{"formula": "the gas-phase dissociation NF2Br⁺ → NF2 + Br⁺", "xc": "ωB97M-V//ωB97X-D3(BJ)", "remark": "not checked against measurements", "dissociation energy (T = 0 K) [eV]": 1.86}